First-principles data

According to DFT (r2SCAN), Mn₆AlSi in P4/mmm, #123 has a net spin moment of 0.38 μB/atom.

At the DFT (r2SCAN) level, ZnBe₃Te₄ in P6₃mc, #186 shows a volume of 24.1 Å³ per atom.

At the hybrid DFT (HSE06) level, Mn₂Ga₃Se₆ in C2/m, #12 shows a calculated lowest direct bandgap of 1.59 eV.

According to r2SCAN+U, scaled to measurement, Mg₃V₂O₈ in R3̄m, #166 has a Mn²⁺ emission energy (r2SCAN+U) of 1.61 eV.

At the DFT (r2SCAN) level, the Cs₁₃LiMgGe₁₆ (102̄) surface in P2₁/c, #14 shows an E_surf of 0.28 J/m².

At the r2SCAN+rVV10 level, the Rb₂Ca₃Si₄Te₄O₂₄ (0001) surface in R3̄, #148 shows a semilocal IP of 2.72 eV and an electron affinity χ from a semilocal functional of -1.46 eV.

At the r2SCAN+rVV10 level, NbPt₅Si₂ in P4/mcc, #124 shows a formation energy from the elements of -0.51 eV per atom.

According to hybrid DFT (HSE06), Mg2InPSe2 in P63mc (carriers: holes) has a smallest principal hole effective mass (HSE06) of 0.59 m_0, a HSE06-calculated hole mass m_h along the highest-mass direction of 8.89 m_0, an assured hole DOS mass m_dh calculated with the HSE06 hybrid functional of 2.75 m_0, a HSE06 hole complexity factor of 2.3, an assured valence-band Fermi surface complexity factor N_v*K* from HSE06 of 2.3 and a HSE06 minimum direct VB1–VB2 splitting near the VBM of 0.01 eV.